Simulation summary

| crystal | symmetry | theory | result |
|---|---|---|---|
| ScTe | Fm-3m | r²SCAN+rVV10 | average Bader charge of Sc 1.51 e; average Bader charge of Te -1.51 e |
| ordered CdTe₀.₅Se₀.₅ | I4̄2d, tetragonal | r²SCAN+rVV10 | average Bader charge of Cd 0.71 e; average Bader charge of Te -0.61 e; average Bader charge of Se -0.81 e |
| CaLaN | P4/nmm | r²SCAN+rVV10 | average Bader charge of Ca 0.95 e; average Bader charge of La 0.93 e; average Bader charge of N -1.88 e |
| Tl₂AgYBr₆ | P2₁/c, monoclinic | r²SCAN+rVV10 | average Bader charge of Tl 0.71 e; average Bader charge of Ag 0.56 e; average Bader charge of Y 2.08 e; average Bader charge of Br -0.68 e |
| Ag4FeF8 | C2/m | r²SCAN+U | average Bader charge of Ag 0.92 e; average Bader charge of Fe 2.11 e; average Bader charge of F -0.72 e |
| NbGaSi | Cmcm | r²SCAN | average Bader charge of Nb 0.85 e; average Bader charge of Ga -0.21 e; average Bader charge of Si -0.64 e |
| Pt₅InP | P4/mmm, tetragonal | r²SCAN | average Bader charge of Pt -0.30 e; average Bader charge of In 1.17 e; average Bader charge of P 0.33 e |
| AlTi₂O₅ | Cmcm, orthorhombic | r²SCAN+U | average Bader charge of Al 2.59 e; average Bader charge of Ti 2.22 e; average Bader charge of O -1.41 e |
| V₄W₅Mo₂ | C2/m, monoclinic | r²SCAN | average Bader charge of V 0.72 e; average Bader charge of W -0.49 e; average Bader charge of Mo -0.22 e |
| Co₂VIn | P4/mmm, tetragonal | r²SCAN | average Bader charge of Co -0.59 e; average Bader charge of V 1.01 e; average Bader charge of In 0.17 e |
| LaCoGa₄ | Cmcm, orthorhombic | r²SCAN | average Bader charge of La 1.37 e; average Bader charge of Co -0.65 e; average Bader charge of Ga -0.18 e |
| C₁₄H₁₁N₃S₂ | P1̄, triclinic | r²SCAN+rVV10 | average Bader charge of C 0.19 e; average Bader charge of H 0.08 e; average Bader charge of N -1.29 e; average Bader charge of S 0.12 e |
| MgGaAlTe4 | I-4 | r²SCAN+rVV10 | average Bader charge of Mg 1.59 e; average Bader charge of Ga 0.71 e; average Bader charge of Al 1.99 e; average Bader charge of Te -1.07 e |
| Cs3Y2NpTe6 | C2/m | r²SCAN+rVV10 | average Bader charge of Cs 0.75 e; average Bader charge of Y 1.89 e; average Bader charge of Np 1.69 e; average Bader charge of Te -1.29 e |
| ScHfAu₂ | P4/mmm, tetragonal | r²SCAN | average Bader charge of Sc 1.65 e; average Bader charge of Hf 1.70 e; average Bader charge of Au -1.68 e |
| Sc₃ZrFe | Pnma, orthorhombic | r²SCAN | average Bader charge of Sc 1.04 e; average Bader charge of Zr -0.27 e; average Bader charge of Fe -2.84 e |